Relaxed structures from a DFT study of interstitial H near the interface of HfO2/SiO2 on Si(110)

They can include metastable forms and reference structures, such as a clean host or a free molecule. Learned potentials proposed many of the starting structures, and made any amorphous part.

A periodic cell (H5Hf34O130Si122, charge -1), relaxed in r2SCAN:
291
Lattice="10.8885 0 0 0 11.549 0 -0.6497 0.8591 35.8661" pbc="T T T"
Si 2.395 5.844 0.16
Si 6.7 7.957 0.245
Si 2.54 9.855 0.245
Si 6.75 3.946 0.326
Si 8.013 5.984 0.256
Si 1.174 7.901 0.308
Si 7.895 10.019 0.322
Si 2.577 2.121 0.449
Si 1.219 0.214 0.548
Si 6.487 0.359 0.506
Si 8.091 2.033 0.501
Si 1.099 3.929 0.516
Si 3.917 5.946 2.068
Si 5.296 7.891 2.171
Si 3.879 9.785 2.216
Si 5.346 4.051 2.254
Si 9.325 5.961 2.254
Si 10.713 7.899 2.264
Si 9.316 9.835 2.254
Si 5.174 0.191 2.387
Si 10.754 0.153 2.44
Si 9.423 2.081 2.402
Si 3.92 2.163 2.358
Si 10.686 4.037 2.426
Si 2.58 5.966 4.101
Si 6.628 0.167 4.235
Si 7.976 2.099 4.249
Si 6.649 4.051 4.213
Si 7.999 5.975 4.196
Si 1.178 7.872 4.188
Si 6.606 7.873 4.152
Si 2.558 9.775 4.191
Si 7.984 9.789 4.2
Si 1.235 0.166 4.297
Si 2.533 2.139 4.256
Si 1.194 4.069 4.293
Si 5.267 0.18 6.145
Si 5.276 4.04 6.125
Si 3.902 5.956 6.084
Si 9.348 5.966 6.131
Si 5.27 7.87 6.09
Si 10.733 7.871 6.129
Si 3.923 9.792 6.125
Si 9.347 9.788 6.137
Si 10.713 0.169 6.159
Si 3.919 2.115 6.152
Si 9.359 2.106 6.17
Si 10.713 4.046 6.212
Si 7.978 5.96 8.04
Si 1.217 7.878 8.04
Si 6.599 7.869 8.026
Si 1.212 11.717 8.037
Si 2.56 2.106 8.076
Si 7.996 2.105 8.1
Si 1.197 4.029 8.138
Si 6.631 4.024 8.052
Si 2.571 5.939 8.059
Si 2.573 9.799 8.068
Si 7.963 9.791 8.061
Si 6.618 11.733 8.068
Si 9.4 5.978 9.908
Si -0.154 7.906 9.932
Si 5.229 7.858 9.944
Si 10.691 11.701 9.887
Si 3.875 2.107 10.034
Si 9.399 2.098 10.015
Si 5.302 3.992 9.998
Si 3.909 5.897 10.026
Si 3.899 9.804 10.041
Si 9.331 9.793 9.978
Si 5.263 11.727 9.996
Si -0.171 4.053 10.077
Si 6.856 3.983 11.798
Si 8.067 5.973 11.802
Si 1.208 7.854 11.825
Si 6.683 7.855 11.768
Si 1.103 11.71 11.79
Si 2.339 2.157 11.866
Si 6.68 11.719 11.873
Si 8.116 2.015 11.991
Si 2.538 5.944 11.972
Si 2.497 9.814 11.974
Si 8.055 9.767 11.976
Si 1.017 4.077 12.142
Si 5.372 4.08 13.524
Si 5.141 0.405 13.613
Si 3.83 2.322 13.597
Si 5.373 7.987 13.679
Si -0.168 11.559 13.734
Si 4.058 5.987 13.795
Si 9.247 5.97 13.804
Si 9.58 9.457 13.826
Si 4.073 9.896 13.77
Si 0.185 7.492 13.895
Si 9.266 1.834 14.114
H 1.163 6.31 14.134
Si 10.402 3.964 14.159
O 1.193 11.644 14.735
H 5.833 0.66 14.882
H 8.227 6.179 14.873
O 6.374 8.324 14.943
O 3.288 2.758 15.137
O 5.643 3.916 15.197
O 3.526 5.457 15.305
O 0.837 8.252 15.263
O 8.813 9.233 15.301
O 8.245 1.488 15.402
O 3.883 9.706 15.418
O 0.199 4.201 15.684
Si 4.119 4.008 15.838
Si 7.32 9.195 15.91
O 6.916 10.763 16.104
Si 1.259 11.609 16.331
Si 7.629 0.587 16.615
Si 0.904 8.81 16.737
O 0.609 1.376 16.938
Si 3.476 9.993 16.93
O 0.38 10.348 16.857
O 2.753 11.448 16.93
Si -0.166 4.516 17.207
O 7.186 8.476 17.347
O 2.421 8.816 17.322
O 4.07 3.909 17.437
O 9.384 5.428 17.36
O 6.526 1.398 17.525
O 8.806 11.708 17.655
O -0.025 8.001 17.754
O 1.035 5.256 18.02
O 10.365 3.215 18.11
O 4.574 10.001 18.133
Si 0.484 2.002 18.399
Si 8.631 5.783 18.719
O 7.039 5.903 18.668
O 1.937 2.388 19.034
Si 6.52 1.811 19.099
O 8.968 7.352 19.2
Hf 6.849 7.972 19.175
O 7.292 3.192 19.331
Hf 3.661 3.733 19.341
Si 10.479 7.996 19.297
Hf 9.16 11.149 19.482
O -0.061 1.015 19.607
Si 1.24 5.533 19.622
O 4.764 7.933 19.663
Si 4.237 9.519 19.663
O 5.012 2.061 19.759
O 2.83 5.586 19.845
O 7.73 9.655 19.871
O 7.287 0.643 19.978
O 10.393 9.442 20.022
O 8.998 5.009 20.099
O 0.562 6.956 20.06
O 2.745 9.843 20.143
O 0.582 4.354 20.514
O 5.022 4.805 20.511
Hf 6.997 4.575 20.721
O 5.247 10.131 20.77
O 6.694 6.749 21.025
Hf 1.624 1.506 21.071
O 3.014 2.986 21.154
Hf 4.49 6.665 21.409
O 9.061 11.319 21.531
Hf 6.934 10.796 21.593
O 3.184 12.059 21.793
Hf 10.096 4.701 21.936
Hf 4.605 2.121 21.973
O 3.085 7.989 22.022
O 0.733 11.233 22.002
O 6.401 3.078 22.059
O 9.548 7.458 22.112
Hf 2.489 10.029 22.143
Hf 9.996 9.452 22.243
O 8.066 5.049 22.541
O 7.805 9.238 22.601
O 5.671 12.025 22.63
O 9.456 2.909 22.695
O 1.023 2.189 22.833
O 3.404 5.601 22.801
Hf 7.727 7.149 22.814
O 0.527 5.573 23.012
O 0.948 8.809 22.96
O 5.601 7.427 23.112
Hf 10.145 0.905 23.223
Hf 1.788 7.007 23.454
O 3.764 2.907 23.732
Hf 7.588 2.939 23.745
O 3.787 10.047 23.762
O 8.235 1.003 23.879
O 9.799 10.523 23.903
O 5.98 4.706 24.448
Hf 4.014 4.844 24.527
Hf 4.873 8.517 24.622
O 6.288 10.146 24.636
Hf 4.977 11.7 24.573
Hf 1.912 2.312 24.74
O 6.056 1.899 24.796
O 8.331 6.753 24.76
O 3.325 7.152 24.846
O 0.189 1.17 25.012
O 3.133 0.785 25.259
O 2.078 4.293 25.27
O 0.681 6.83 25.371
Hf 8.278 10.561 25.401
O 7.962 3.543 25.65
Hf 7.147 5.47 26.013
O 5.864 7.107 26.005
O 9.716 9.239 26.003
Hf 9.793 7.359 26.124
O 8.868 12.053 26.482
O 3.891 5.431 26.647
O 4.506 9.259 26.608
O 5.273 11.826 26.639
Hf 6.453 2.363 26.737
Hf 1.747 5.692 26.799
O 1.601 2.064 26.887
Hf -0.108 12.086 27.042
O 7.376 9.846 27.071
O 4.401 2.581 27.18
O 8.574 6.158 27.336
Hf 3.257 0.81 27.409
O 6.231 4.294 27.404
O 1.736 10.855 27.374
Hf 4.456 7.358 27.46
O 0.139 4.683 27.563
O 2.442 7.563 27.609
Hf 5.734 10.221 27.922
O -0.133 7.433 27.992
Hf 1.115 9.056 28.259
Hf 4.394 4.194 28.412
O 6.807 1.668 28.524
O -0.434 1.77 28.482
O 2.454 4.572 28.474
O -0.514 10.465 28.458
Hf 1.037 3.056 28.698
O 5.359 8.516 28.942
Hf 9.768 5.685 28.975
O 4.895 6.073 29.027
O 4.297 11.453 29.018
O 2.63 1.846 29.266
O 8.019 11.304 29.642
O 8.249 4.635 29.729
Si 9.484 10.64 29.811
Si 7.301 1.174 29.967
O 0.187 4.348 30.127
O 1.725 8.985 30.071
O 4.687 3.305 30.299
O 9.169 9.166 30.292
Hf 4.1 1.154 30.596
O 8.341 2.201 30.627
O 9.747 6.749 30.647
Hf 5.349 7.222 30.636
O 6.027 0.925 30.922
O -0.494 11.468 30.853
O 7.218 7.521 31.044
Si 8.168 3.752 31.072
Si 8.777 7.903 31.195
O 3.981 8.407 31.366
Si 2.386 8.486 31.483
O 0.413 2.304 31.613
Si 0.048 3.892 31.696
Si 5.184 4.047 31.707
O 4.815 5.594 31.708
O 6.783 3.906 31.882
O 1.795 7.029 31.873
Si -0.238 0.887 32.106
O 9.388 4.087 32.111
O 3.28 11.761 32.108
O 1.109 4.647 32.649
O 8.998 8.358 32.732
O 1.979 9.495 32.666
O 4.411 3.081 32.787
O 9.267 1.104 32.909
Si 2.267 11.017 33.129
O 0.846 11.774 33.087
Si 1.286 6.192 33.152
O -0.188 6.623 33.624
Si 9.58 7.684 34.061
Si 4.343 3.038 34.423
O 2.269 6.411 34.442
Si 8.952 1.14 34.488
O 2.741 10.942 34.687
O 8.131 2.481 34.898
O 2.799 3.048 34.898
O 5.108 4.391 34.916
O 8.417 6.887 34.851
H 5.146 8.789 34.92
O 8.172 11.316 34.877
O 5.028 1.671 34.974
O -0.626 8.833 34.973
O -0.515 1.246 35.209
H -0.494 4.618 35.239

A periodic cell (H5Hf34O130Si122, net moment 1 μB), relaxed in r2SCAN:
291
Lattice="10.8885 0 0 0 11.549 0 -0.6497 0.8591 35.8661" pbc="T T T"
Si 2.4 5.845 0.158
Si 6.707 7.961 0.244
Si 2.544 9.857 0.241
Si 6.757 3.95 0.324
Si 8.018 5.987 0.252
Si 1.181 7.902 0.31
Si 7.902 10.022 0.321
Si 2.582 2.125 0.449
Si 1.226 0.217 0.545
Si 6.495 0.362 0.506
Si 8.097 2.037 0.5
Si 1.105 3.932 0.516
Si 3.924 5.952 2.069
Si 5.304 7.896 2.17
Si 3.885 9.79 2.214
Si 5.353 4.057 2.253
Si 9.334 5.967 2.252
Si 10.723 7.903 2.273
Si 9.327 9.838 2.253
Si 5.179 0.195 2.385
Si 10.762 0.158 2.437
Si 9.433 2.086 2.4
Si 3.929 2.169 2.357
Si 10.693 4.043 2.425
Si 2.59 5.974 4.103
Si 6.615 7.88 4.149
Si 6.639 0.173 4.227
Si 7.985 2.107 4.244
Si 6.659 4.06 4.207
Si 8.008 5.983 4.191
Si 1.187 7.879 4.2
Si 2.567 9.781 4.19
Si 7.993 9.795 4.196
Si 1.246 0.173 4.29
Si 2.542 2.146 4.252
Si 1.204 4.076 4.289
Si 5.28 0.186 6.135
Si 10.722 0.179 6.149
Si 3.934 2.123 6.143
Si 5.286 4.051 6.117
Si 3.913 5.968 6.086
Si 9.359 5.976 6.123
Si 5.28 7.879 6.089
Si 10.741 7.882 6.144
Si 3.933 9.801 6.121
Si 9.357 9.798 6.132
Si 9.369 2.115 6.166
Si 10.723 4.056 6.205
Si 6.643 4.035 8.04
Si 7.991 5.971 8.03
Si 6.608 7.876 8.025
Si 1.223 11.731 8.023
Si 2.572 2.118 8.062
Si 8.004 2.115 8.095
Si 1.213 4.038 8.126
Si 2.58 5.954 8.064
Si 1.228 7.891 8.061
Si 2.584 9.811 8.064
Si 7.974 9.796 8.055
Si 6.63 11.741 8.056
Si 9.427 5.984 9.887
Si 10.695 11.72 9.866
Si 3.884 2.124 10.018
Si 9.401 2.122 10.015
Si 5.306 4.01 9.974
Si 3.924 5.912 10.027
Si -0.131 7.91 9.976
Si 5.251 7.871 9.954
Si 3.908 9.809 10.036
Si 9.354 9.807 9.966
Si 5.261 11.743 9.97
Si -0.153 4.061 10.059
Si 1.123 11.702 11.749
Si 2.349 2.147 11.848
Si 6.827 4.039 11.786
Si 8.097 5.984 11.772
Si 6.726 7.864 11.768
Si 6.677 11.778 11.833
Si 1.246 7.83 11.892
Si 8.027 9.828 11.924
Si 8.102 2.072 11.986
Si 2.575 5.899 11.989
Si 2.527 9.811 11.984
Si 1.025 4.06 12.126
Si 5.307 4.098 13.482
Si 5.174 0.436 13.587
Si 3.811 2.315 13.598
Si 5.443 7.963 13.676
Si 4.144 9.903 13.736
Si -0.133 11.704 13.696
Si 9.251 5.977 13.792
Si -0.127 7.774 13.781
Si 9.473 9.698 13.823
Si 9.225 1.897 14.117
Si 3.652 6.402 14.063
Si 10.441 3.992 14.158
H 2.723 7.49 14.465
O 1.23 11.833 14.672
H 5.884 0.726 14.837
H 8.245 6.187 14.872
O 6.4 8.325 14.961
O 5.619 4.037 15.129
O 3.329 2.713 15.157
O 0.639 7.806 15.259
O 8.771 9.361 15.288
O 8.249 1.48 15.41
O 3.435 5.391 15.367
O 3.953 9.747 15.377
O 0.251 4.243 15.664
Si 4.123 3.989 15.851
Si 7.293 9.237 15.942
O 6.848 10.794 16.117
Si 1.242 11.549 16.253
O 0.387 10.19 16.448
Si 7.621 0.586 16.636
Si 0.867 8.651 16.6
Si 3.449 9.914 16.878
O 2.691 11.349 16.923
O 0.52 1.2 16.994
O 2.405 8.683 17.113
Si -0.132 4.521 17.201
O 4.13 3.865 17.442
O 9.409 5.418 17.358
O 7.209 8.501 17.363
O 6.536 1.423 17.53
O 8.795 11.656 17.652
O -0.035 8.048 17.764
O 10.407 3.188 18.047
O 1.061 5.265 18.012
O 4.514 9.911 18.098
Si 0.48 1.953 18.4
O 7.055 5.898 18.646
Si 8.646 5.773 18.718
O 1.94 2.339 19.006
Si 6.519 1.811 19.114
O 8.981 7.342 19.203
Hf 6.854 7.95 19.192
O 7.31 3.178 19.344
Si 10.482 8.005 19.307
Hf 3.665 3.718 19.351
Hf 9.131 11.144 19.511
O -0.096 1.022 19.635
Si 1.253 5.536 19.622
O 4.771 7.908 19.67
Si 4.22 9.485 19.656
O 5.012 2.057 19.762
O 2.841 5.577 19.841
O 7.723 9.635 19.889
O 7.271 0.624 19.977
O 0.581 6.965 20.047
O 10.386 9.451 20.028
O 9.006 4.992 20.093
O 2.725 9.804 20.127
O 0.586 4.348 20.491
O 5.028 4.79 20.506
Hf 7.003 4.561 20.732
O 5.232 10.133 20.737
O 6.707 6.732 21.02
Hf 1.613 1.488 21.076
O 3.007 2.97 21.142
Hf 4.492 6.648 21.424
O 9.036 11.31 21.548
Hf 6.913 10.773 21.609
O 3.177 12.042 21.785
Hf 10.102 4.667 21.931
Hf 4.596 2.113 21.988
O 3.088 7.974 22.02
O 0.725 11.221 22.003
O 6.396 3.068 22.062
O 9.549 7.46 22.108
Hf 2.486 10.011 22.141
Hf 9.993 9.448 22.256
O 8.079 5.035 22.536
O 7.794 9.224 22.61
O 5.659 12.013 22.63
O 9.447 2.885 22.689
O 1.019 2.184 22.832
O 3.401 5.583 22.8
Hf 7.736 7.135 22.821
O 0.524 5.556 22.999
O 0.95 8.797 22.958
O 5.605 7.413 23.108
Hf 10.14 0.896 23.238
Hf 1.784 6.991 23.457
O 3.759 2.899 23.73
Hf 7.581 2.924 23.754
O 3.786 10.032 23.756
O 8.233 0.991 23.898
O 9.798 10.513 23.913
O 5.982 4.695 24.447
Hf 4.015 4.842 24.537
Hf 4.877 8.504 24.625
O 6.286 10.136 24.636
Hf 4.97 11.689 24.582
Hf 1.909 2.307 24.748
O 6.048 1.888 24.796
O 8.336 6.736 24.759
O 3.331 7.134 24.837
O 0.186 1.167 25.017
O 3.128 0.777 25.261
O 2.079 4.288 25.273
O 0.685 6.82 25.364
Hf 8.274 10.554 25.414
O 7.961 3.531 25.653
Hf 7.15 5.457 26.019
O 5.865 7.096 26.002
O 9.706 9.223 26.006
Hf 9.797 7.345 26.126
O 8.871 12.045 26.492
O 4.508 9.248 26.606
O 5.269 11.818 26.642
Hf 6.448 2.352 26.743
O 3.892 5.425 26.651
Hf 1.747 5.688 26.807
O 1.6 2.06 26.891
O 7.371 9.845 27.08
Hf -0.107 12.08 27.053
O 4.4 2.577 27.179
O 8.576 6.149 27.338
Hf 3.255 0.806 27.416
O 6.231 4.284 27.408
O 1.739 10.849 27.379
Hf 4.461 7.348 27.465
O 0.14 4.675 27.567
O 2.448 7.557 27.608
Hf 5.727 10.214 27.928
O -0.122 7.419 27.989
Hf 1.12 9.05 28.263
Hf 4.394 4.187 28.418
O 6.805 1.658 28.528
O -0.43 1.762 28.494
O 2.456 4.569 28.479
O -0.509 10.457 28.463
Hf 1.038 3.053 28.705
O 5.358 8.508 28.946
Hf 9.771 5.679 28.982
O 4.901 6.064 29.032
O 4.296 11.448 29.022
O 2.637 1.846 29.267
O 8.028 11.303 29.649
O 8.251 4.633 29.736
Si 9.491 10.635 29.816
Si 7.305 1.169 29.972
O 0.19 4.345 30.134
O 1.732 8.98 30.075
O 4.693 3.3 30.304
O 9.172 9.161 30.295
Hf 4.105 1.149 30.598
O 8.343 2.199 30.631
Hf 5.354 7.216 30.641
O 9.752 6.745 30.652
O 6.031 0.918 30.927
O -0.484 11.46 30.86
Si 8.171 3.749 31.078
O 7.222 7.517 31.055
Si 8.781 7.899 31.199
O 3.989 8.404 31.374
Si 2.393 8.483 31.486
O 0.421 2.301 31.619
Si 0.052 3.888 31.701
Si 5.189 4.045 31.709
O 4.817 5.59 31.714
O 6.787 3.904 31.89
O 1.802 7.025 31.878
Si -0.23 0.883 32.109
O 9.392 4.081 32.117
O 3.283 11.761 32.112
O 1.11 4.645 32.659
O 9.008 8.358 32.736
O 1.983 9.491 32.671
O 4.416 3.08 32.791
O 9.274 1.103 32.91
Si 2.271 11.014 33.13
O 0.849 11.772 33.098
Si 1.294 6.19 33.155
O -0.174 6.629 33.641
Si 9.587 7.686 34.064
Si 4.348 3.04 34.423
O 2.28 6.407 34.448
Si 8.958 1.144 34.486
O 2.749 10.939 34.69
O 8.133 2.484 34.899
O 2.804 3.051 34.903
O 5.111 4.393 34.922
O 8.423 6.885 34.853
H 5.147 8.794 34.923
O 8.182 11.319 34.884
O 5.032 1.673 34.981
O -0.631 8.834 34.99
O -0.512 1.259 35.214
H -0.493 4.618 35.245

A periodic cell (H5Hf34O130Si122, net moment 1 μB), relaxed in r2SCAN:
291
Lattice="10.8885 0 0 0 11.549 0 -0.6497 0.8591 35.8661" pbc="T T T"
Si 2.392 5.848 0.16
Si 6.698 7.965 0.245
Si 2.536 9.86 0.243
Si 6.749 3.953 0.329
Si 8.01 5.991 0.256
Si 1.172 7.905 0.312
Si 7.892 10.026 0.323
Si 1.219 0.22 0.55
Si 6.485 0.366 0.511
Si 8.089 2.04 0.503
Si 2.574 2.128 0.451
Si 1.095 3.935 0.519
Si 3.915 5.955 2.069
Si 5.294 7.899 2.17
Si 3.876 9.793 2.217
Si 5.344 4.061 2.258
Si 9.323 5.97 2.258
Si 10.712 7.907 2.275
Si 9.317 9.843 2.254
Si 5.169 0.198 2.391
Si 10.753 0.162 2.442
Si 9.423 2.089 2.405
Si 3.919 2.173 2.36
Si 10.683 4.046 2.429
Si 2.578 5.977 4.101
Si 6.605 7.883 4.149
Si 6.626 0.177 4.236
Si 7.973 2.109 4.248
Si 6.648 4.062 4.216
Si 7.997 5.986 4.199
Si 1.176 7.882 4.203
Si 2.556 9.785 4.193
Si 7.982 9.799 4.198
Si 1.235 0.177 4.297
Si 2.531 2.15 4.256
Si 1.192 4.08 4.293
Si 5.264 0.191 6.145
Si 3.919 2.129 6.15
Si 5.274 4.054 6.127
Si 3.9 5.969 6.08
Si 9.346 5.979 6.135
Si 5.268 7.881 6.086
Si 10.729 7.884 6.149
Si 3.921 9.803 6.125
Si 9.347 9.802 6.133
Si 10.712 0.184 6.157
Si 9.355 2.118 6.169
Si 10.709 4.058 6.21
Si 7.978 5.976 8.046
Si 6.598 7.882 8.019
Si 7.958 9.805 8.05
Si 1.213 11.732 8.034
Si 6.613 0.197 8.068
Si 2.56 2.123 8.073
Si 7.991 2.119 8.099
Si 1.193 4.041 8.133
Si 6.629 4.04 8.056
Si 2.565 5.951 8.052
Si 1.215 7.892 8.067
Si 2.571 9.812 8.067
Si 9.399 5.988 9.918
Si 5.224 7.87 9.933
Si 10.688 11.717 9.88
Si 3.878 2.13 10.029
Si 9.396 2.112 10.01
Si 5.308 4.012 10.006
Si 3.906 5.912 10.01
Si -0.161 7.917 9.972
Si 3.893 9.813 10.038
Si 9.328 9.811 9.963
Si 5.25 11.742 9.99
Si -0.172 4.064 10.072
Si 6.86 4.005 11.814
Si 8.077 5.997 11.818
Si 6.664 7.856 11.766
Si 1.115 11.728 11.77
Si 2.352 2.172 11.863
Si 1.206 7.891 11.882
Si 7.994 9.795 11.914
Si 6.65 11.763 11.872
Si 8.115 2.031 11.985
Si 2.541 5.953 11.959
Si 2.514 9.841 11.99
Si 1.016 4.082 12.133
Si 5.369 4.081 13.528
Si 5.142 0.422 13.637
Si 3.824 2.33 13.607
Si 5.369 7.99 13.682
Si -0.126 11.61 13.725
Si 4.059 5.991 13.791
Si 9.231 5.976 13.845
Si 9.484 9.603 13.754
Si 4.088 9.909 13.776
Si 0.306 7.303 13.963
Si 9.24 1.842 14.113
Si 10.412 3.96 14.164
H 1.257 6.185 14.281
O 1.209 11.661 14.734
H 5.831 0.684 14.906
H 8.247 6.197 14.938
O 6.373 8.303 14.947
O 3.278 2.773 15.137
O 5.632 3.934 15.199
O 0.698 8.308 15.218
O 8.816 9.195 15.209
O 3.517 5.466 15.295
O 8.239 1.488 15.399
O 3.877 9.7 15.411
O 0.195 4.194 15.684
Si 4.109 4.02 15.849
Si 7.334 9.172 15.901
O 6.96 10.748 16.061
Si 1.257 11.621 16.338
Si 7.635 0.577 16.62
Si 0.845 8.824 16.718
O 0.35 10.365 16.822
O 0.616 1.39 16.934
Si 3.453 9.965 16.924
O 2.742 11.426 16.937
Si -0.172 4.51 17.215
O 9.378 5.422 17.35
O 7.245 8.463 17.334
O 2.374 8.788 17.253
O 4.06 3.916 17.439
O 6.516 1.369 17.518
O 8.817 11.705 17.644
O -0.076 8.012 17.728
O 1.033 5.26 18.003
O 10.359 3.209 18.109
O 4.553 9.949 18.115
Si 0.483 2.002 18.407
O 7.033 5.899 18.644
Si 8.623 5.77 18.714
O 1.935 2.386 19.034
Si 6.511 1.799 19.096
O 8.965 7.334 19.208
Hf 6.85 7.959 19.175
O 7.277 3.185 19.309
Si 10.466 7.994 19.289
Hf 3.663 3.726 19.355
Hf 9.152 11.144 19.487
O -0.062 1.004 19.6
Si 1.245 5.537 19.61
O 4.769 7.917 19.661
Si 4.235 9.498 19.664
O 5.005 2.047 19.753
O 2.833 5.578 19.83
O 7.727 9.648 19.852
O 7.284 0.635 19.97
O 0.58 6.971 20.025
O 10.388 9.441 20.006
O 8.991 4.987 20.086
O 2.743 9.828 20.134
O 0.577 4.365 20.497
O 5.023 4.798 20.515
Hf 6.996 4.558 20.72
O 5.251 10.126 20.752
O 6.707 6.742 21.009
Hf 1.626 1.488 21.077
O 3.015 2.974 21.155
Hf 4.499 6.658 21.424
O 9.057 11.312 21.526
Hf 6.932 10.787 21.596
O 3.187 12.045 21.791
Hf 10.097 4.693 21.933
Hf 4.604 2.112 21.988
O 3.091 7.98 22.017
O 0.733 11.218 21.996
O 6.406 3.062 22.05
O 9.559 7.447 22.101
Hf 2.494 10.015 22.146
Hf 10.003 9.444 22.241
O 8.069 5.04 22.532
O 7.807 9.223 22.578
O 5.671 12.012 22.628
O 9.461 2.901 22.689
O 1.028 2.175 22.833
O 3.408 5.591 22.8
Hf 7.738 7.139 22.809
O 0.532 5.56 23.005
O 0.954 8.798 22.958
O 5.611 7.418 23.105
Hf 10.147 0.897 23.232
Hf 1.791 6.995 23.458
O 3.767 2.9 23.733
Hf 7.59 2.933 23.745
O 3.795 10.034 23.76
O 8.24 0.999 23.88
O 9.792 10.509 23.897
O 5.986 4.698 24.442
Hf 4.019 4.841 24.535
Hf 4.886 8.506 24.627
O 6.302 10.133 24.63
Hf 4.986 11.688 24.581
Hf 1.917 2.303 24.747
O 6.057 1.892 24.79
O 8.339 6.754 24.754
O 3.337 7.141 24.839
O 0.193 1.158 25.014
O 3.141 0.776 25.26
O 2.083 4.286 25.273
O 0.689 6.821 25.366
Hf 8.286 10.548 25.415
O 7.968 3.536 25.646
Hf 7.156 5.463 26.012
O 5.868 7.097 26.002
O 9.736 9.238 26.009
Hf 9.803 7.355 26.124
O 8.872 12.046 26.487
O 3.894 5.426 26.648
O 4.518 9.253 26.606
O 5.289 11.819 26.641
Hf 6.456 2.357 26.736
Hf 1.75 5.685 26.806
O 1.604 2.055 26.888
O 7.383 9.824 27.074
Hf -0.102 12.077 27.05
O 4.405 2.576 27.175
O 8.583 6.151 27.331
Hf 3.263 0.803 27.413
O 6.233 4.29 27.397
O 1.742 10.849 27.378
Hf 4.462 7.35 27.463
O 0.143 4.673 27.566
O 2.45 7.558 27.609
Hf 5.743 10.212 27.928
O -0.121 7.42 27.988
Hf 1.12 9.051 28.261
Hf 4.4 4.186 28.414
O 6.807 1.681 28.53
O -0.427 1.76 28.489
O 2.46 4.564 28.476
O -0.508 10.457 28.466
Hf 1.04 3.051 28.703
O 5.362 8.509 28.945
Hf 9.772 5.679 28.977
O 4.901 6.065 29.029
O 4.304 11.446 29.017
O 2.638 1.839 29.263
O 8.021 11.308 29.629
O 8.252 4.632 29.73
Si 9.482 10.636 29.813
Si 7.304 1.176 29.968
O 0.192 4.345 30.131
O 1.728 8.98 30.075
O 4.688 3.299 30.304
O 9.151 9.166 30.293
Hf 4.105 1.146 30.595
O 8.345 2.199 30.633
O 9.75 6.75 30.646
Hf 5.35 7.215 30.641
O 6.032 0.92 30.924
O -0.499 11.461 30.862
Si 8.17 3.75 31.075
O 7.218 7.508 31.058
Si 8.775 7.899 31.197
O 3.984 8.403 31.372
Si 2.389 8.484 31.487
O 0.415 2.302 31.617
Si 0.05 3.889 31.699
Si 5.186 4.044 31.708
O 4.811 5.589 31.712
O 6.784 3.905 31.884
O 1.795 7.028 31.88
Si -0.239 0.885 32.109
O 9.39 4.086 32.114
O 3.279 11.762 32.111
O 1.106 4.646 32.658
O 9.005 8.358 32.734
O 1.981 9.493 32.671
O 4.414 3.083 32.795
O 9.268 1.108 32.914
Si 2.265 11.016 33.129
O 0.843 11.773 33.095
Si 1.287 6.191 33.156
O -0.182 6.627 33.642
Si 9.58 7.686 34.065
Si 4.341 3.044 34.426
O 2.272 6.409 34.45
Si 8.95 1.147 34.489
O 2.74 10.944 34.691
O 8.127 2.487 34.904
O 2.797 3.056 34.905
O 5.103 4.397 34.927
O 8.415 6.89 34.856
H 5.141 8.798 34.922
O 8.17 11.323 34.883
O 5.022 1.677 34.986
O 10.252 8.836 34.988
O -0.521 1.254 35.219
H -0.503 4.622 35.248
